First-principles data

GGA-PBEsol gives iron on the zinc site (site 3 of 3) in Zn6MgO7 in I-4m2 (16.7% Fe) (remark: doubtful: the moment doesn't fit the electron count, so bands are partly filled on this k-mesh) a total spin magnetic moment of the cell of 4.203 Bohr magnetons and a maximum site-projected spin moment of 3.415 Bohr magnetons.
SCAN+rVV10 gives selenium on the bismuth site in BiTlNaCs in R3m (1 in 8) a total spin magnetic moment of the cell of 1.001 Bohr magnetons and a maximum site-projected spin moment of 0.067 Bohr magnetons.
PBEsol+SOC gives cerium on the actinium site in IrAcH6 in R-3m (1 in 4) a total spin magnetic moment of the cell of 0.961 Bohr magnetons, a maximum site-projected spin moment of 0.911 Bohr magnetons and a max. abs. orbital moment on a single atom of 0.647 Bohr magnetons.
GGA-PBEsol gives germanium on the nitrogen site in pyrite-type PtN2 (1 in 16) (remark: doubtful) a total spin magnetic moment of the cell of 0.272 Bohr magnetons and a maximum site-projected spin moment of 0.060 Bohr magnetons.
r2SCAN meta-GGA predicts that a neutral missing cadmium atom (site 4 of 4) in Zn2Cd4S5Se in P3m1 (36-atom cell) (remark: doubtful: the moment doesn't fit the electron count, so bands are partly filled on this k-mesh) has a total spin magnetic moment of the cell of 1.112 Bohr magnetons and a maximum site-projected spin moment of 0.156 Bohr magnetons.
DFT-LDA predicts that a neutral hydrogen interstitial defect in W2S3Se in P3m1 (24-atom cell) (remark: doubtful) has a total spin magnetic moment of the cell of 0.000 Bohr magnetons and a maximum site-projected spin moment of 0.000 Bohr magnetons.
GGA-PBEsol gives a neutral missing hydrogen atom (next to 6 H and 3 Lu) in LuH3 in P-3c1 (24-atom cell) (remark: doubtful) a total spin magnetic moment of the cell of 0.969 Bohr magnetons.
r2SCAN meta-GGA predicts that a neutral Sn vacancy (4-fold site) in Nb4Pt5Sn5 in I-4 (28-atom cell) (remark: doubtful: the moment doesn't fit the electron count, so bands are partly filled on this k-mesh) has a total spin magnetic moment of the cell of 0.898 Bohr magnetons and a maximum site-projected spin moment of 0.146 Bohr magnetons.
PBEsol+D3 predicts that a neutral Al-on-P antisite (next to 4 In) in In6AlP2As5 in Cm (42-atom cell) (remark: doubtful: the moment doesn't fit the electron count, so bands are partly filled on this k-mesh) has a total spin magnetic moment of the cell of 0.986 Bohr magnetons and a maximum site-projected spin moment of 0.248 Bohr magnetons.
r2SCAN meta-GGA gives a neutral missing tin atom in Sn2BaCs2Te4 in C2/m (27-atom cell) (remark: doubtful) a total spin magnetic moment of the cell of 0.363 Bohr magnetons and a maximum site-projected spin moment of 0.201 Bohr magnetons.
WC gives Hg substituting for Al in LiAlO2 in I41/amd (1 in 10) a total spin magnetic moment of the cell of 1 Bohr magnetons and a maximum site-projected spin moment of 0.231 Bohr magnetons.
MVS gives Re substituting for Se in β-InSe in P63/mmc (6.25% Re) a total spin magnetic moment of the cell of 3 Bohr magnetons and a maximum site-projected spin moment of 2.350 Bohr magnetons.